crystal	symmetry	system	theory	remark	result	experimental value
CuPt-ordered GaAlAs2	R3m	under biaxial strain of +0.75% in the (0001) plane	PBEsol on HSE06 bands + spin-orbit coupling	-	electron mobility at 300 K (mean over directions) 3883 cm²/(V s); electron mobility at 300 K (in the strained plane, on average) 4350 cm²/(V s); electron mobility at 300 K (normal to the strained plane) 2948 cm²/(V s); hole mobility at 300 K (mean over directions) 286.4 cm²/(V s); hole mobility at 300 K (in the strained plane, on average) 171.0 cm²/(V s); hole mobility at 300 K (normal to the strained plane) 517.3 cm²/(V s)	-
Sr2SeTe	R3m	-	PBEsol on HSE06 bands + spin-orbit coupling	-	electron mobility at 300 K (mean over directions) 33.09 cm²/(V s); electron mobility at 300 K (in the basal plane) 37.01 cm²/(V s); electron mobility at 300 K (along c) 25.27 cm²/(V s)	-
AlN	-	-	PBEsol on HSE06 bands + spin-orbit coupling	-	electron mobility at 300 K (mean over directions) 844.0 cm²/(V s); electron mobility at 300 K (in the basal plane) 973.0 cm²/(V s); electron mobility at 300 K (along c) 585.8 cm²/(V s); electron mobility at 300 K (along the stress) 585.8 cm²/(V s); electron mobility at 300 K (across the stress, on average) 973.0 cm²/(V s); hole mobility at 300 K (mean over directions) 72.93 cm²/(V s)	electron mobility = 426 cm²/(V s), hole mobility = 14 cm²/(V s) (wurtzite, 300 K, intrinsic)
B4P2AsSb	Amm2	at 2.5 GPa	PBEsol on HSE06 bands + spin-orbit coupling	doubtful	electron mobility at 300 K (mean over directions) 775.1 cm²/(V s); hole mobility at 300 K (mean over directions) 2474 cm²/(V s)	-
AlSiP	R3m	-	PBEsol on HSE06 bands + spin-orbit coupling	-	electron mobility at 300 K (mean over directions) 282.1 cm²/(V s); electron mobility at 300 K (in the basal plane) 351.0 cm²/(V s); electron mobility at 300 K (in the strained plane, on average) 247.7 cm²/(V s); electron mobility at 300 K (normal to the strained plane) 351.0 cm²/(V s); hole mobility at 300 K (mean over directions) 195.0 cm²/(V s); hole mobility at 300 K (in the basal plane) 253.3 cm²/(V s)	-
Ca2SbH	P4/nmm	-	PBEsol on HSE06 bands + spin-orbit coupling	-	electron mobility at 300 K (mean over directions) 103.8 cm²/(V s); electron mobility at 300 K (in the basal plane) 91.59 cm²/(V s); electron mobility at 300 K (along c) 128.3 cm²/(V s); hole mobility at 300 K (mean over directions) 113.3 cm²/(V s); hole mobility at 300 K (in the basal plane) 72.40 cm²/(V s); hole mobility at 300 K (along c) 195.2 cm²/(V s)	-
GaAl2N3	I-4m2	uniaxial [001] strain of -4.5%	PBEsol on HSE06 bands + spin-orbit coupling	-	electron mobility at 300 K (mean over directions) 633.1 cm²/(V s); electron mobility at 300 K (along the stress) 517.9 cm²/(V s); electron mobility at 300 K (across the stress, on average) 690.8 cm²/(V s); hole mobility at 300 K (mean over directions) 50.66 cm²/(V s); hole mobility at 300 K (along the stress) 64.19 cm²/(V s); hole mobility at 300 K (across the stress, on average) 43.89 cm²/(V s)	-
Ca2AuAs	R3m	-	PBEsol on HSE06 bands + spin-orbit coupling	-	electron mobility at 300 K (mean over directions) 140.6 cm²/(V s); electron mobility at 300 K (in the basal plane) 130.5 cm²/(V s); electron mobility at 300 K (along c) 160.7 cm²/(V s); hole mobility at 300 K (mean over directions) 17.39 cm²/(V s); hole mobility at 300 K (in the basal plane) 6.680 cm²/(V s); hole mobility at 300 K (along c) 38.81 cm²/(V s)	-